When the conversion of AlCl* + H* to Al* + HCl* over Al3Ta(110) with Al termination is calculated with harmonic transition-state theory on RPBE//rev-vdW-DF2 (remark: probably too high; only an estimate, as no saddle converged), the log₁₀(k1/s⁻¹), forward step, per site with θ = 1 for each adsorbed reactant, T = 200 °C is 3.7, the log₁₀(k1/s⁻¹), forward step, per site with θ = 1 for each adsorbed reactant, T = 300 °C is 5.7, the log₁₀(k1/s⁻¹), forward step, per site with θ = 1 for each adsorbed reactant, T = 400 °C is 7.1 and the log10 of the backward rate constant in site⁻¹ s⁻¹ at 300 °C and unit coverages is 12.2.

We ran scalar-relativistic PBE0 on an isolated pair of neutral Ag and Re atoms (lowest electronic state found, head-on collision, by centre-of-mass energy) (remark: not checked against measurements) and found that its turning-point distance for a collision energy of 300 eV is 0.966 Å, its turning-point distance for a collision energy of 1000 eV is 0.733 Å and its turning-point distance for a collision energy of 3000 eV is 0.540 Å.

When Ru(C6H6)(chd) adsorbed on Ru(10-15) precovered with 11.8 H per nm² (1.69 nm² cell, chd: 1,3-cyclohexadiene) is calculated with r2SCAN+rVV10//rev-vdW-DF2 (remark: the same calculation in rev-vdW-DF2 missed its lab check on clean surfaces; an adsorbed state may be short-lived), the shift in adsorption energy vs. the clean surface (positive if weaker) is 1.53 eV.

When aqueous [Si(C2H4NO2)2(OH)3]⁻ (trigonal bipyramidal, singlet, ligand bound by 2 amine N; ligand, in any protonation state: glycinate) is calculated with ωB97M-V/SMD//B3LYP-D4 with no outer waters, the highest occupied molecular orbital (HOMO) energy is -9.897 eV, the lowest unoccupied molecular orbital (LUMO) energy (state may be diffuse) is 0.776 eV, the solvation energy from a continuum solvent model is -349.3 kJ mol⁻¹ and the total dipole moment (COM origin) is 12.48 D.

We ran HSE06 on F adatom on freestanding monolayer 1T-ZrSe2 (remark: such sites, shapes and spins missed their lab check) and found that its elevation of the fluorine atom above the sheet's outer plane of atoms with charge -1 is 1.17 Å and its Bader (QTAIM) charge of the F atom, q = -1 is -0.71 e.

We ran PBE0-D3(BJ)//ωB97X-D3(BJ) on gaseous SiBr (name: bromosilylidyne radical) (remark: not checked against measurements) and found that its vertical ionization energy is 7.51 eV, its vertical electron affinity (VEA) is 1.25 eV, its electron affinity E(optimized neutral) − E(optimized anion) is 1.41 eV and its vertical detachment energy of the anion is 1.57 eV.

When adsorbed CH2NH on the Ni-terminated (100) surface of δ-Ni2Si (axis convention b < a < c) is calculated with detailed balance with unit sticking on rev-vdW-DF2 (remark: this method missed its lab check on binding energies), the log₁₀ of the desorption rate coefficient in s⁻¹ at 200 °C is 1.9, the log₁₀ of the desorption rate coefficient in s⁻¹ at 300 °C is 4.6 and the log₁₀ of the desorption rate coefficient in s⁻¹ at 400 °C is 6.5.

We ran r2SCAN-D4//ωB97X-D3(BJ) on the gas-phase dissociation 4-NCC6H4NH2 → C7H5N2 (SMILES N#Cc1ccc([NH])cc1) + H (parent molecule: 4-aminobenzonitrile) (remark: not checked against measurements) and found that its bond dissociation energy at 0 K is 3.81 eV.

When Mo at the Al position (Mo_Al) in alpha-aluminum fluoride [R-3c, #167] is calculated with r2SCAN (remark: the spin is unsure), the Mo site-projected magnetic moment inside the PAW augmentation sphere, defect charge +1 is 1.73 μ_B, the Mo site-projected magnetic moment inside the PAW augmentation sphere, defect charge 0 is 2.64 μ_B and the Mo site-projected magnetic moment inside the PAW augmentation sphere, defect charge -1 is 1.77 μ_B.

We ran r2SCAN on an In atom (bonded to 5 O; 2.27 Å from the defect) at an O vacancy (charge +2; the missing O was bonded to 1 In and 3 Zn; nearest metals In at 2.3 Å, Zn at 2.4 Å, Zn at 2.5 Å, Zn at 2.7 Å and Zn at 3.3 Å) in a-In-Zn-O (cation ratio In:Zn = 1:2) (remark: not checked against measurements; a learned potential made the glass; without the cell's charged background, about 0.2 eV higher per unit of positive charge; with the core hole its sign may differ) and found that its In 1s XPS binding energy shift (initial-state approximation) referenced to the mean of all In sites in the defect-free film is 0.15 eV and its change in the atom's initial-state In 1s binding energy on introducing the defect is 0.04 eV.

We ran r2SCAN on HSE06 geometries on a defect pair of N at the O position and N at the O position (N_O–N_O) in alpha-alumina (charge -1, spin 1/2, about C1 symmetry, nucleus: Al with 5 O at 1.86 to 2.01 Å and 1 N at 1.87 Å, 1.87 Å from the atom with the most spin) (remark: the isotropic part lacks core polarization) and found that its ²⁷Al Fermi contact coupling A_iso is -18.8 MHz and its ²⁷Al anisotropic hyperfine constant b (A∥ = a + 2b) is 1.04 MHz.

When Th-doped Σ7 (321)[-111] symmetric tilt grain boundary in fcc Ir (one segregated atom for every 0.83 nm² of boundary) is calculated with r2SCAN (remark: only its sign was checked against measurements), the Rice-Wang embrittlement energy per solute atom, signed negative for embrittlers and positive for cohesion enhancers, solute at its lowest-energy site on either fracture surface is -3.18 eV and the work of separation with solute minus that without, per area (solute at the most stable site of either fracture surface) is -0.61 J m⁻².

We ran RPBE//rev-vdW-DF2 on CH3CH adsorbed on the Si-terminated TaSi2(10-12) surface (remark: the same calculation in rev-vdW-DF2 missed its lab check) and found that its E_f (vs. CH4(g), H2(g)) is 1.87 eV.

We ran PBEsol on HSE06 geometries on Na at the Ga position (Na_Ga) in wurtzite gallium nitride [P6_3mc, #186] (charge +1, spin 3/2, about C3v symmetry, nucleus: Ga with 4 N at 1.94 to 1.95 Å, 3.45 Å from the atom with the most spin, mean of 3 alike) (remark: the isotropic part lacks core polarization) and found that its ⁶⁹Ga isotropic hyperfine coupling is -5.79 MHz and its dipolar hyperfine coupling T(⁶⁹Ga) (A∥ = A_iso + 2T) is 0.20 MHz.

When the dissociative (e,2e) reaction of gas-phase CH2FCHF leading to atomic F and rearranged CH2FCH⁺ (parent molecule: 1,2-difluoroethyl radical) is calculated with B2GP-PLYP-D3(BJ)//ωB97X-D3(BJ) (remark: not checked against measurements), the minimum energy thermochemically required for the reaction at 0 K is 12.07 eV.

When a surface N atom (bonded to H and Si, and to Hf of the adsorbate; accepting an H bond from N; 0.1 Å above the adsorbate-free surface's top heavy atom) beside the adsorbed product of the step N-Hf(NMe2)3* + NH3 → N-Hf(NH2)(NMe2)2* + HNMe2 (earlier: Hf(NMe2)4 binds at N-H and loses NMe2 as HNMe2) on (0001) surface of β-Si3N4 with NH2 and NH coverages of 6.0 and 6.0 nm⁻² (at a coverage of 0.67/nm²) is calculated with PBEsol ΔSCF on r2SCAN+rVV10 geometries (remark: its lab check passed, but had no case like this; the product may have lower forms), the N 1s core-level binding energy (CLBE, from the surface's pre-adsorption vacuum level, aligned to one measured peak) is 400.39 eV and the N 1s BE shift from the substrate signal is -0.16 eV.

We ran r2SCAN on Ag migration by the vacancy mechanism in TiN [Fm-3m] (on Ti's site, paired with a vacancy of Ti) (remark: not checked against measurements; activation energies built on it missed their lab check) and found that its 3D migration barrier is 3.34 eV and its maximum saddle-point energy of the dopant-moving jumps, with the lowest dopant–vacancy pair as zero is 0.56 eV.

We ran PBEsol on one adsorbed Rh atom at an A-type step (square microfacet) of Rh(111) with an alternating Rh–Sn step edge (remark: the added element's arrangement is assumed) and found that its energy change for attachment to the step from the lower terrace, relative to the terrace site is -1.285 eV.

When Y-doped anatase TiO2 with 2 Y on the Ti sublattice and 2 H at interstitial sites per 8 f.u. (stress-free P1 cell, most stable atomic arrangement found, axes from the ideal anatase lattice (a ≤ b), evaluated for a single domain at 0 K with strain clamped) is calculated with LDA (remark: the same calculation in r2SCAN+rVV10 missed its lab check; the anatase cell is partly reconstructed), the smallest principal static dielectric constant εs,min is 32.4, the second-largest eigenvalue of the total (electronic + ionic) dielectric tensor is 33.6 and the largest eigenvalue of the static dielectric tensor is 42.3.

We ran LAK on r2SCAN geometries on an O atom (bonded to 2 In and 2 Zn at 2.02 to 2.15 Å) in In-Ga-Zn oxide (amorphous, 2:1:1 metal atomic ratio) (quenched, defect-free, sample ID 5) (remark: such values missed their lab check; a learned potential made the glass) and found that its ¹⁷O C_Q is 1.52 MHz.

When SiBr3CH3* on Mo(110) is calculated with rev-vdW-DF2 (remark: this method missed its lab check on binding energies), the harmonic Gibbs free energy of adsorption at 10 Pa and 200 °C is 0.24 eV, the harmonic Gibbs free energy of adsorption at 10 Pa and 300 °C is 0.49 eV and the harmonic Gibbs free energy of adsorption at 10 Pa and 400 °C is 0.73 eV.

We ran HSE06 on r2SCAN geometries on an O atom (bonded to 2 In and 2 Zn at 2.05 to 2.14 Å) in amorphous InGaZnO4 of low density (5.53 g/cm³) (defect-free, quenched sample 6) (remark: such values missed their lab check; a learned potential made the glass) and found that its ¹⁷O C_Q is -3.42 MHz.

We ran HISS on near-interfacial V_O defect with one N atom added, a-HfO2 on a-In3GaZn2O8 (at a depth of 0.5 Å in amorphous In3GaZn2O8 from interface 2) (remark: one site in one model; not checked against measurements) and found that its E_bind of N (isolated-atom reference, positive = stable against loss of the atom), same charge +1 with and without the atom is 4.27 eV and its E_bind of N (isolated-atom reference, positive = stable against loss of the atom), same charge 0 with and without the atom is 4.37 eV.

When Ni on a lattice site (Ni_Si) in c-silicon (charge -1, spin 1/2, about Cs symmetry, nucleus: Si with 1 Ni at 2.27 Å and 3 Si at 2.35 to 2.39 Å, 2.27 Å from the atom with the most spin, mean of 2 alike) is calculated with PBEsol on HSE06 geometries (remark: not the lowest state that a search found; the ground state is unsure), the atomic spin population (Voronoi partitioning) is 0.108 electrons.

We ran HSE06 + Boltzmann transport with a constant mean free path on Pt3Bi2S2 [I2_13, #199] (r2SCAN-relaxed structure) (remark: the same calculation in r2SCAN missed its lab check) and found that its apparent carrier concentration from the magnitude of the mean Hall coefficient at 295 K is 4.84 ×10²² cm⁻³ and its Hall-effect mobility at 295 K per nm of carrier mean free path is 0.352 cm2/V·s.

When the reactant complex of the gas-phase abstraction Ni(dmap)2 + OH → Ni(CH3N(CH3)CH2CH(CH2)O)(dmap) + H2O (doublet; dmap: 1-dimethylamino-2-propoxide) is calculated with PW6B95-D3(BJ)//ωB97X-D3(BJ) (remark: not checked against measurements), the enthalpy at 298 K with respect to the infinitely separated reactants is -140.2 kJ mol⁻¹.

When the gas-phase dissociation CF2BrI → CF2Br + I is calculated with B2GP-PLYP-D3(BJ)//ωB97X-D3(BJ) (remark: not checked against measurements), the bond dissociation energy at 0 K is 1.99 eV.

When the gas-phase dissociation Ta(NMe2)4⁺ → Ta(NMe2)3 + NMe2⁺ is calculated with ωB97M-V//ωB97X-D3(BJ) (remark: not checked against measurements; a ground state's spin is unsure; the ion is taken intact, though it has a lower isomer), the dissociation energy D_0 is 8.02 eV.

We ran r2SCAN on an Cu atom dissolved interstitially in amorphous ZnSnO3 (defect charge +2, ensemble average over cells) (remark: not checked against measurements; a learned potential made the glass) and found that its effective migration barrier over 10 Å, measured from the lowest site is 1.72 eV.

When gaseous F2 (name: fluorine) is calculated with CCSD(T)//ωB97X-D3(BJ) (remark: not checked against measurements), the AEA (highly stretched anion) is 3.00 eV and the VDE (anion optimizes to a highly stretched structure) is 4.44 eV.

We ran transition-state theory on r2SCAN+rVV10 (no better than guessing on published processes) on the initial uptake of HfCl4 after the inhibitor (dimethylamino)trimethylsilane (100 Pa; a full layer wherever it stays) on clean C54 TiSi2(001) versus amorphous SiO2 with 4.1 OH groups per nm² (P_prec = 10 Pa) (remark: this method missed its lab check on sticking probabilities; first steps on ideal surfaces, not a film's selectivity; one patch of a glass that a learned potential made; the slab has a lower form; this approach missed its lab check on selectivity; uptake on SiO2 may be too high; uptake on TiSi2(001) is rough) and found that its base-10 logarithm of the TiSi2(001)-to-SiO2 uptake rate ratio at 150 °C is 13.7 and its base-10 logarithm of the TiSi2(001)-to-SiO2 uptake rate ratio at 250 °C is 11.9.

We ran r2SCAN on Mn substituting for In at the (111) coherent twin boundary in InAs (indium arsenide) [F-43m, #216] (rotation-type twin, total supercell charge -1) (remark: not checked against measurements) and found that its dopant segregation energy at the site closest to the fault plane, taken from the side of the polar fault with the lower dopant energy, negative values meaning segregation is favored is 0.000 eV and its dopant segregation energy at the most favorable site near the fault, taken from the side of the polar fault with the lower dopant energy, negative values meaning segregation is favored is -0.002 eV.